When the reaction O-H* + O-HfCl3* → (O)2HfCl2* + HCl (later ligand exchange; following O-H* + HfCl4 → O-HfCl3* + HCl; the grafted Hf is bonded to two O and one OH of the surface) on m-ZrO₂(1̄11) surface hydroxylated with 4.5 bridge-bonded OH per nm² (1.33 nm² supercell) is calculated with transition-state theory on rev-vdW-DF2//r2SCAN+rVV10 (remark: r2SCAN+rVV10 missed its lab check on barriers; the products lie above the transition state; the saddle may be that of another motion), the log10 of the rate constant of crossing the barrier in s⁻¹ (100 °C) is -5.7, the log10 of the rate constant of crossing the barrier in s⁻¹ (200 °C) is -1.6, the log10 of the rate constant of crossing the barrier in s⁻¹ (300 °C) is 1.1 and the log10 of the rate constant of crossing the barrier in s⁻¹ (400 °C) is 3.0.
When one K atom on free-standing monolayer 1H-TaS2 with two S vacancies, one in each face and as close as they can be is calculated with rev-vdW-DF2 (remark: the same calculation in r2SCAN+rVV10 missed its lab check), the energy relative to the free atom (at the transition state for passing through) is 1.22 eV, the energy relative to bulk K (at the transition state for passing through) is 2.05 eV and the energy relative to an adatom on the pristine sheet (at the transition state for passing through) is 4.62 eV.
When a free-standing (110) film of 10 cation layers cut from zinc blende (F-43m) AlN (indexed on a 4.4 × 4.4 × 4.4 Å cell, 2×2 cell, with 3 HF taken up on each face per 54 Å² cell) is calculated with r2SCAN+rVV10 (remark: not checked against measurements), the mean cation Bader charge in cation layer 1 (counted from the surface, mean of both faces) is 2.42 e, the mean cation Bader charge in cation layer 2 (counted from the surface, mean of both faces) is 2.41 e, the mean cation Bader charge in cation layer 3 (counted from the surface, mean of both faces) is 2.41 e, the mean cation Bader charge in cation layer 4 (counted from the surface, mean of both faces) is 2.41 e and the mean cation Bader charge in cation layer 5 (counted from the surface, mean of both faces) is 2.41 e.
We ran rev-vdW-DF2 on CCCC adsorbed on Al-terminated Al3Ta(110) and found that its net Bader charge on the adsorbate is -4.72 e, its work function change on adsorption (one adsorbate per 1.4 nm²) is 0.14 eV and its highest harmonic wavenumber of the adsorbate is 1180 cm-1.
We ran r2SCAN+rVV10//rev-vdW-DF2 on CH₃CCHC(CH₂)O_ads on molybdenum (110) (remark: the same calculation in rev-vdW-DF2 missed its lab check) and found that its formation energy (against CH4(g), H2O(g) and H2(g)) is 2.80 eV.
When an osmium substitutional on hafnium in monoclinic HfO₂ (spin magnetic moments of 2 and 1 μB in charge states 0 and -1, respectively) is calculated with r²SCAN (remark: such values missed their lab check), the emission width at 0 K (electron capture at charge 0) is 0.49 eV.
We ran r²SCAN on the fcc Rh(111)/F/fcc Rh(111) junction with 7.1 F atoms per nm² (lower layer first, close-packed directions parallel, aligned electrodes) (remark: an idealized interface) and found that its net Bader charge per area of the F is -4.5 e/nm².
We ran r²SCAN on an O atom (bonded to 1 In and 3 Zn; 3.29 Å from the defect) at interstitial H (charge +1; as a hydroxyl; nearest metals Zn at 2.2 Å, Zn at 2.3 Å, In at 2.4 Å, Zn at 2.8 Å and In at 2.9 Å) in a-InZnO (In:Zn = 1:1) (remark: such values missed their lab check; a learned potential made the glass) and found that its quadrupole coupling C_Q of ¹⁷O is -2.22 MHz and its field-gradient asymmetry η is 0.14.
When an O atom (bonded to 2 Ga and 1 Zn at 1.87 to 2.10 Å) in a-In–Ga–Zn–O with cation ratio In:Ga:Zn = 2:2:1 (defect-free, melt-quenched sample 2) is calculated with r2SCAN with semicore states (remark: such values missed their lab check; a learned potential made the glass), the quadrupole coupling C_Q of ¹⁷O is 5.02 MHz.
We ran HSE06-D3//r2SCAN+rVV10 on AlCl₃ adsorbed on InP(100)-(2×2), ending in P dimers with one H each (molecularly adsorbed at 0.72 per nm²) (remark: not checked against measurements) and found that its adsorption energy (against half a free Al2Cl6 molecule) is -1.37 eV.
We ran r2SCAN+rVV10 on (Ga, V) co-doped monoclinic Hf₀.₅Zr₀.₅O₂ (P21/c) with 9.38% Ga and 9.38% V on the cation sites (zero external stress, random alloy modelled by one Hf₁₃Zr₁₃Ga₃V₃O₆₄ SQS) and found that its mean Born effective charge of Ga is 3.46 e, its mean Born effective charge of Hf is 5.25 e, its mean Born effective charge of Zr is 5.34 e, its mean Born effective charge of V is 5.43 e and its mean Born effective charge of O is -2.57 e.
When Ti(0001) under 3% of biaxial compression is calculated with RPBE (remark: the clean slab's structure differs between functionals), the work function is 4.1 eV.
When the OH⁺ + N + 2e⁻ fragmentation channel of gas-phase N(OH) under electron ionization is calculated with CCSD(T)//ωB97X-D3(BJ) (remark: not checked against measurements), the thermochemical threshold energy at 0 K is 15.84 eV.
When an adsorbed Cu 6-mer on O-modified W(110) (2×1 adlayer, θ = 1/2, threefold-coordinated sites) (lowest-energy geometry found, no chemical reaction with the support) is calculated with r2SCAN+rVV10 (remark: this method missed its lab check; a larger cell may hold a lower, longer shape; rests on an intact structure that is metastable against reacting with the surface), the binding energy per atom against isolated adatoms (positive if bound) is 0.14 eV, the energy to detach one atom as an isolated adatom is 0.10 eV, the energy per atom relative to the bulk metal is 0.81 eV, the binding energy per atom against free atoms (positive if bound) is 3.33 eV, the energy to split into adsorbed clusters of 4 and 2 atoms is -0.20 eV and the energy to split into adsorbed clusters of 3 and 3 atoms is -0.69 eV.
When a surface Ta atom (bonded to 5 N, and to C of the adsorbate; 0.6 Å below the adsorbate-free surface's top heavy atom; one of 2 alike) beside intact adsorbed acetylacetone (enol) on clean, distorted cubic TaN(100) surface (surface coverage 0.65 nm⁻²) is calculated with r2SCAN+rVV10 (remark: the thin slab distorts; the surface is metastable, as it has a lower form; at best metastable, as a reacted form is lower), the shortest bond length Ta-N is 2.19 Å, the longest bond length Ta-N is 2.30 Å and the bond length Ta-C (to the adsorbate) is 2.31 Å.
We ran PBEsol ΔSCF on HSE06 geometries on a Hf atom (bonded to 6 O at 1.92 to 2.28 Å; 2.9 Å from the defect's centre; 0.4 Å into the amorphous HfO2 from the interface) at interstitial H (charge +1; 2.1 Å into the amorphous SiO2 from the interface) in a stack of amorphous SiO₂ capped with amorphous HfO₂ (remark: atoms' shifts narrowly missed their lab check; one small model of the interface; the frozen core made Hf's shifts 21% too large in test molecules) and found that its core-level Hf 4f binding-energy shift (relative to the same atom without the defect) is 0.64 eV, its initial-state part of the Hf 4f shift (relative to the same atom without the defect) is 0.65 eV and its final-state (screening) part of the Hf 4f shift (relative to the same atom without the defect) is -0.01 eV.
We ran DD-r2SCAN + one-dimensional multiphonon theory with HSE06 coupling on a defect pair of an oxygen-site vacancy and a lithium substitutional on zinc in monoclinic ZnGaInO₄ [P2/m] (cation-ordered structure, O site coordinated by 3 In + 1 Zn (mean distance 2.12 Å), total magnetic moment 1 μB for q = 0 and 0 μB for q = -1) (remark: one charge is never the lowest (negative U); such values missed their lab check badly, and real capture can be far faster) and found that its direct multiphonon capture cross-section at 300 K (electron capture at charge 0) is 1.7e-13 cm².
When the aqueous 1:1 reaction between [Hf(OH)₆]²⁻ and neutral C₃H₄O₄ yielding [Hf(C₃H₂O₄)(OH)₄]²⁻ with loss of 2 H₂O (ligand, in any protonation state: malonate) is calculated with r2SCAN-D4/SMD//B3LYP-D4 with 12 explicit outer waters (remark: not checked against measurements, and ωB97M-V/SMD's mean absolute error on binding constants is 1.8 log units; a structure keeps a stray imaginary mode), the log10 of the equilibrium constant at 25 °C is 14.5.
We ran transition-state theory on RPBE with r2SCAN+rVV10's prefactor on an isolated gold adatom at an A step on Au(111) (remark: the same calculation in r2SCAN+rVV10 missed its lab check on barriers) and found that its rate per path of hopping along the step's foot (25 °C) is 260000 s⁻¹, its rate per path of hopping along the step's foot (100 °C) is 6.7e+06 s⁻¹, its rate per path of hopping along the step's foot (250 °C) is 2.7e+08 s⁻¹ and its rate per path of hopping along the step's foot (400 °C) is 2.1e+09 s⁻¹.
When H2S adsorbed on amorphous Si3N4 with 4.3 F and 4.3 NH per nm² (coverage 0.86 per nm², intact) is calculated with rev-vdW-DF2//r2SCAN+rVV10 (remark: not checked against measurements; one small patch, and a learned potential made the glass; the surface is metastable, as it has a lower form), the adsorption energy (negative if bound) is -0.40 eV.
When a rutile TiO₂ supercell (16 formula units) with 1 N and 1 F substituting for O atoms (lowest arrangement found, stress-free, space group Fmm2) is calculated with HSE06 on r2SCAN+rVV10 geometries (remark: not checked against measurements), the calculated band gap is 3.2 eV.
We ran RPBE//rev-vdW-DF2 on RuF4 adsorbed on Al-terminated RuAl(100) precovered with 5.6 CH3 per nm² (1.07 nm² cell) (remark: the same calculation in rev-vdW-DF2 missed its lab check on clean surfaces; the layer rearranges into a higher form than its reference, and a lower one may exist) and found that its adsorption energy (negative if bound) is -5.02 eV and its change in adsorption energy from the clean surface (positive if weaker) is 2.12 eV.
When the gas-phase dissociative electron attachment e⁻ + InMe2(iPr) → InMe2 + iPr⁻ is calculated with ωB97M-V//ωB97X-D3(BJ) (remark: not checked against measurements), the thermochemical threshold energy at 0 K is 2.58 eV.
We ran r2SCAN-D4//ωB97X-D3(BJ) on the formation of MoO(CH₃O)(OH)Br₂ from MoO₂Br₂ and CH₃OH via gas-phase addition (remark: not checked against measurements) and found that its reaction enthalpy at 298 K is -42.7 kJ/mol.
When wurtzite GaN alloyed with Nd at 16.7% of the cation sites (zero external stress, random alloy modelled by one Ga₄₀Nd₈N₄₈ SQS) is calculated with r2SCAN+rVV10 (remark: not checked against measurements), the electromechanical coupling kt² is 2.9 %.
We ran HSE06 on r2SCAN+rVV10 geometries on Zr(Hf) substitutional point defect at the 180° domain wall with (100) wall plane in FE orthorhombic Pca2_1 Hf₀.₅Zr₀.₅O₂ (tetragonal motif maintained, polar layers lined up, layer-by-layer cation alternation along the c axis, 0 charge state, defect at x = 0, y = 0, z = 0 of the nonpolar parent cell, 1 defect per 51 Å² of domain wall) (remark: not checked against measurements) and found that its size of its energy difference between the two domains is 0.003 eV.
When a germanium substitutional on tungsten in 2H-WSe₂ is calculated with r2SCAN+rVV10 (remark: the spin is unsure), the unpaired electrons (charge -1) is 1, the unpaired electrons (charge -2) is 0.0 and the local moment on the Ge atom (charge -1, in its PAW sphere) is 0.01 μB.
We ran RPBE//rev-vdW-DF2 on Al(CH₃CH(CH₂)CH₃)F_ads → Al(CH₃CH(CH₂)CH₃)_ads + F_ads on Al₃Ti(110) (Al termination) (remark: this method puts whole depositions too far uphill) and found that its reaction energy (each species adsorbed separately) is 0.39 eV.
We ran transition-state theory on rev-vdW-DF2//r2SCAN+rVV10 on MoCl5 adsorbed on a full inhibitor layer of 1,2,4-triazole (bound by triazole + OH* → C2H2N3* + H2O; 2.7 per nm²) on non-crystalline Al₂O₃ with 7.2 surface OH groups per square nanometer (surface cell area 1.11 nm²) (remark: not checked against measurements; one patch of a glass that a learned potential made; the slab has a lower form; with estimated vibrations) and found that its Arrhenius activation energy of molecular desorption (400 °C) is 1.52 eV, its log10 of the rate constant of molecular desorption in s⁻¹ (250 °C) is 3.1, its log10 of the rate constant of molecular desorption in s⁻¹ (400 °C) is 6.4 and its log10 of the rate constant of molecular desorption in s⁻¹ (550 °C) is 8.5.
We ran r2SCAN-D4/SMD//B3LYP-D4 with no outer waters on the aqueous conversion of [SiF4(OH)]⁻ (trigonal bipyramidal, singlet) to [SiF4(OH)(H2O)]⁻ (octahedral, singlet) (balanced by liquid water) (remark: not checked against measurements) and found that its standard Gibbs energy change at 25 °C is 28.1 kJ/mol.
When a single Ni adatom on a monolayer of Ni adopting the in-plane lattice of Ru(0001) is calculated with transition-state theory on RPBE with PBEsol's prefactor (remark: not checked against measurements; it's partly embedded in the top layer; the added element's arrangement is assumed; the prefactor is assumed, and may be tenfold off), the rate per path of exchange with a surface atom (25 °C) is 1.1e+06 s⁻¹, the rate per path of exchange with a surface atom (100 °C) is 2.6e+07 s⁻¹, the rate per path of exchange with a surface atom (250 °C) is 8.8e+08 s⁻¹ and the rate per path of exchange with a surface atom (400 °C) is 6.3e+09 s⁻¹.
When the reaction Co(Me-amd)2(g) + Al(N(CH3)2)3(g) → CoAl(s) + 3 CH3NCH2(g) + 2 CH3CN(g) + C2H4(g) + 2 HCN(g) + 9/2 H2(g) (Me-amd: N,N'-dimethylacetamidinate) is calculated with ωB97M-V with measured sublimation enthalpies and rev-vdW-DF2's formation energy of the solid (remark: this method missed its lab check), the reaction enthalpy at 298 K is 6.69 eV.